Computed values

vacuum-separated HfO2 (111) slab containing 5 cation planes and constructed from the cubic structure (space group Fm-3m), surface loading of 1 HF for every 44 Å² of each face by r2SCAN+rVV10 (remark: not checked against measurements; the film left that phase as it relaxed, and what it became depends on the search) → effective coordination number (ECoN) of cation layer 1, counted from the surface (average of the two surfaces) 6.0, effective coordination number (ECoN) of cation layer 2, counted from the surface (average of the two surfaces) 6.9, effective coordination number (ECoN) of cation layer 3, counted from the surface (average of the two surfaces) 7.0
(110) slab in vacuum with 10 cation layers cleaved from bulk rock-salt ZnO (space group Fm-3m), 2×2 slab model with a 51 Å² cross section, 3 H2O added to each of its two faces by r2SCAN+rVV10 (remark: not checked against measurements) → effective coordination number (ECoN) of cation layer 1, counted from the surface (average of the two surfaces) 4.4, effective coordination number (ECoN) of cation layer 2, counted from the surface (average of the two surfaces) 5.8, effective coordination number (ECoN) of cation layer 3, counted from the surface (average of the two surfaces) 6.0, effective coordination number (ECoN) of cation layer 4, counted from the surface (average of the two surfaces) 6.0, effective coordination number (ECoN) of cation layer 5, counted from the surface (average of the two surfaces) 6.0
a free-standing (101) film of 8 cation layers cut from polar orthorhombic (Pca21) Hf0.5Zr0.5O2, polar axis c, Hf and Zr in alternate planes, with 1 HCl taken up on each face per 37 Å² cell by r2SCAN+rVV10 (remark: not checked against measurements; it may have no barrier to the lower form; only metastable) → effective co-ordination number of cation layer 1, counting inwards from the face with positive bound polarisation charge 5.8, effective co-ordination number of cation layer 2, counting inwards from the face with positive bound polarisation charge 6.4, effective co-ordination number of cation layer 3, counting inwards from the face with positive bound polarisation charge 6.6, effective co-ordination number of cation layer 4, counting inwards from the face with positive bound polarisation charge 6.5, effective co-ordination number of cation layer 5, counting inwards from the face with positive bound polarisation charge 6.4, effective co-ordination number of cation layer 6, counting inwards from the face with positive bound polarisation charge 6.5